crystal & system & functional & remark & result \\
\hline
thermal ALD process for MoSi2 with Mo(CO)6 as the first precursor and Si3H8 as the second reactant on Si-terminated tetragonal MoSi2(112) & doses: 10 Pa for 2 s then 100 Pa for 10 s, with 5 s purges & a mean-field microkinetic model on optB88-vdW//rev-vdW-DF2 (worse than guessing on published processes) & this model missed its lab check; the model has no sink for the precursor's carbon, so any that stays limits growth; saturation is unsure, as dense layers rebuild the surface; no growth of MoSi2; that may be false, as this functional puts deposition too far uphill; not yet steady & net Mo growth per cycle (300 °C) 0.017 atoms/nm²; net Si growth per cycle (300 °C) 0.035 atoms/nm² \\
thermal atomic layer deposition of molybdenum on Mo(110) from bis(cyclopentadienyl)molybdenum dihydride with H$_2$O$_2$ as the co-reactant & doses: 10 Pa for 2 s then 100 Pa for 10 s, with 5 s purges & a mean-field microkinetic model on optB88-vdW//rev-vdW-DF2 (worse than guessing on published processes) & this model missed its lab check; the model has no sink for the precursor's carbon, so any that stays limits growth; saturation is unsure, as dense layers rebuild the surface; self-limited growth, with solid MoO2 favoured & net Mo growth per cycle (200 °C) 1.7 atoms/nm²; net Mo growth per cycle (300 °C) 1.6 atoms/nm² \\
thermal ALD, film: Mo$_3$Si, starting surface: Mo$_3$Si(110), Si-terminated, pulse sequence: Mo(C$_6$H$_6$)$_2$, SiH$_2$Cl$_2$ & doses: 10 Pa for 2 s then 100 Pa for 10 s, with 5 s purges & a mean-field microkinetic model on rev-vdW-DF2 (worse than guessing on published processes) & this model missed its lab check; the model has no sink for the precursor's carbon, so any that stays limits growth; no growth of Mo3Si, with solid SiC favoured; that may be false, as this functional puts deposition too far uphill; not yet steady & net Mo growth per cycle (300 °C) 0.00 atoms/nm²; net Si growth per cycle (300 °C) 0.0093 atoms/nm² \\